We ran DFT (PBE) on Be10ZnCdO12 (P1) (+1% biaxial strain in the (010) plane) and found that its lattice parameter a is 5.443 Å, its length of lattice vector b is 5.366 Å, its lattice parameter c is 7.766 Å, its mass density is 3.873 g cm⁻³, its mean nearest-neighbor separation is 1.678 Å and its shortest Be–neighbor distance in the first coordination shell is 1.576 Å.
When Al8Co4NiPt2Ti (Imm2) (+3% biaxial strain in the (001) plane) is calculated with DFT (PBE), the lattice parameter a is 6.758 Å, the length of lattice vector b is 8.214 Å, the lattice parameter c is 7.805 Å, the mass density is 7.269 g cm⁻³, the mean nearest-neighbor separation is 2.513 Å and the shortest Ni–neighbor distance in the first coordination shell is 2.414 Å.
When Au2PTe3I2 (Pm) is calculated with DFT (PBE), the lattice parameter a is 4.585 Å, the length of lattice vector b is 4.067 Å, the lattice parameter c is 13.15 Å, the mass density is 7.194 g cm⁻³, the mean nearest-neighbor separation is 2.818 Å and the β angle of the conventional unit cell is 91.68 °.
We ran PBE+U on CoMn4O8V (P-1) and found that its lattice parameter a is 5.428 Å, its length of lattice vector b is 6.247 Å and its lattice parameter c is 10.33 Å.
When BaSrTi2O6 (Fm-3m) is calculated with DFT (PBE), the lattice parameter a is 7.978 Å, the mass density is 5.449 g cm⁻³ and the mean nearest-neighbor separation is 2.160 Å.
When GeSi2 (P3m1) is calculated with DFT-LDA, the lattice parameter a is 3.871 Å, the lattice parameter c is 18.95 Å, the mass density is 3.478 g cm⁻³ and the mean nearest-neighbor separation is 2.358 Å.
We ran DFT (PBEsol) on FeAlO3 (R32) and found that its lattice parameter a is 4.885 Å, its lattice parameter c is 13.31 Å, its mass density is 4.738 g cm⁻³, its mean nearest-neighbor separation is 1.883 Å, its shortest O–neighbor distance in the first coordination shell is 1.854 Å and its longest O bond length in the first coordination shell is 2.002 Å.
We ran DFT (PBE) on ordered W0.5Mo0.5N (P-3m1) and found that its lattice parameter a is 2.852 Å, its lattice parameter c is 5.739 Å, its mass density is 12.64 g cm⁻³, its mean nearest-neighbor separation is 2.181 Å, its shortest N–neighbor distance in the first coordination shell is 2.178 Å and its longest N bond length in the first coordination shell is 2.190 Å.
We ran DFT (PBEsol) on WTiO4 (Pnc2) (-0.8% uniaxial strain along [100]) and found that its lattice parameter a is 4.901 Å, its length of lattice vector b is 4.634 Å, its lattice parameter c is 5.631 Å, its mass density is 7.678 g cm⁻³, its mean nearest-neighbor separation is 1.942 Å and its shortest O–neighbor distance in the first coordination shell is 1.927 Å.
When Ag2F5V (C2/c) is calculated with PBE+U, the lattice parameter a is 11.27 Å, the length of lattice vector b is 5.719 Å, the lattice parameter c is 7.941 Å and the β angle of the conventional unit cell is 110.7 °.
When zircon-type cerium orthovanadate is calculated with DFT (PBE), the lattice parameter a is 7.371 Å, the lattice parameter c is 6.476 Å, the mass density is 4.815 g cm⁻³ and the mean nearest-neighbor separation is 1.849 Å. As measured, it has a = 7.398, c = 6.498 Å and a density of 4.8 g/cm³ (wakefieldite, zircon type, calculated from X-ray cell, natural mineral with small Pb content).
We ran DFT (PBE) on AlCNb2 MAX phase (P63/mmc) (at 12 GPa) and found that its lattice parameter a is 3.054 Å, its lattice parameter c is 13.68 Å, its mass density is 6.758 g cm⁻³, its mean nearest-neighbor separation is 2.318 Å, its shortest C–neighbor distance in the first coordination shell is 2.158 Å and its longest C bond length in the first coordination shell is 2.158 Å. Experimentally, AlCNb2 (P63/mmc) at ambient pressure has a = 3.103, c = 13.83 Å and a density of 6.34 g/cm³ (polycrystal).
When ordered Sr0.5Ca0.5CdO2 (P4/mmm) is calculated with DFT (PBE), the lattice parameter a is 4.353 Å, the lattice parameter c is 6.636 Å, the mass density is 5.500 g cm⁻³ and the mean nearest-neighbor separation is 2.317 Å.
When ordered Sc0.6In0.4N (I4/mmm) is calculated with DFT (PBEsol), the lattice parameter a is 3.203 Å, the lattice parameter c is 22.87 Å, the mass density is 6.152 g cm⁻³, the mean nearest-neighbor separation is 2.234 Å, the shortest N–neighbor distance in the first coordination shell is 2.187 Å and the longest N bond length in the first coordination shell is 2.337 Å.
When GaNi5Y5 (Cmcm) is calculated with DFT (PBE), the lattice parameter a is 3.946 Å, the length of lattice vector b is 10.09 Å and the lattice parameter c is 21.58 Å.
When Ag2IInN2 (I-4m2) (+1% biaxial strain in the (001) plane) is calculated with DFT (PBEsol), the lattice parameter a is 4.300 Å, the lattice parameter c is 11.30 Å, the mass density is 7.718 g cm⁻³, the mean nearest-neighbor separation is 2.351 Å, the shortest I–neighbor distance in the first coordination shell is 3.040 Å and the longest I bond length in the first coordination shell is 3.040 Å.
We ran DFT (PBE) on H2LaNiSn (P63/mmc) and found that its lattice parameter a is 4.444 Å, its lattice parameter c is 8.731 Å, its mass density is 7.080 g cm⁻³, its mean nearest-neighbor separation is 1.999 Å, its shortest H–neighbor distance in the first coordination shell is 1.599 Å and its longest H bond length in the first coordination shell is 1.599 Å.
We ran DFT (PBEsol) on Ni3Sn2Sb2 (C2/m) (-1% biaxial strain in the (100) plane) and found that its lattice parameter a is 12.18 Å, its length of lattice vector b is 3.978 Å, its lattice parameter c is 5.256 Å, its mass density is 8.852 g cm⁻³, its mean nearest-neighbor separation is 2.562 Å and its shortest Sb–neighbor distance in the first coordination shell is 2.588 Å.
When BaGaMg14 (Amm2) (-1% biaxial strain in the (010) plane) is calculated with DFT-LDA, the lattice parameter a is 10.06 Å, the length of lattice vector b is 6.349 Å, the lattice parameter c is 11.47 Å, the mass density is 2.479 g cm⁻³, the mean nearest-neighbor separation is 3.012 Å and the shortest Mg–neighbor distance in the first coordination shell is 2.828 Å.
When Co3NiSi8 (Cmmm) (+2% uniaxial strain along [010]) is calculated with DFT (PBEsol), the lattice parameter a is 7.463 Å, the length of lattice vector b is 10.87 Å, the lattice parameter c is 3.736 Å, the mass density is 5.045 g cm⁻³, the mean nearest-neighbor separation is 2.298 Å and the shortest Co–neighbor distance in the first coordination shell is 2.289 Å.
When ordered Ga0.5Al0.5As0.5Sb0.5 (P3m1) (+3.6% uniaxial strain along [1-100]) is calculated with DFT (PBE), the lattice parameter a is 4.336 Å, the lattice parameter c is 6.930 Å, the mass density is 4.420 g cm⁻³, the mean nearest-neighbor separation is 2.556 Å, the shortest As–neighbor distance in the first coordination shell is 2.498 Å and the longest As bond length in the first coordination shell is 2.629 Å.
We ran DFT (PBEsol) on ScGaN2 (R-3m) and found that its lattice parameter a is 3.109 Å, its lattice parameter c is 14.77 Å, its mass density is 5.750 g cm⁻³ and its mean nearest-neighbor separation is 2.163 Å.
We ran r2SCAN meta-GGA on Mg2InVO6 (Cc) (+1% biaxial strain in the (001) plane) and found that its lattice parameter a is 11.16 Å, its length of lattice vector b is 7.984 Å, its lattice parameter c is 5.783 Å, its mass density is 4.301 g cm⁻³, its mean nearest-neighbor separation is 1.902 Å and its shortest O–neighbor distance in the first coordination shell is 1.715 Å.
When HfZrSSe3 (P3m1) (-0.75% biaxial strain in the (0001) plane) is calculated with PBE+D3(BJ), the lattice parameter a is 3.673 Å, the lattice parameter c is 11.99 Å, the mass density is 6.385 g cm⁻³, the mean nearest-neighbor separation is 2.627 Å, the shortest Hf–neighbor distance in the first coordination shell is 2.657 Å and the longest Hf bond length in the first coordination shell is 2.658 Å.